DFT results

LiAgYCl5 [C2/c]
functional: r2SCAN+rVV10
ΔHf: -2.0 eV atom⁻¹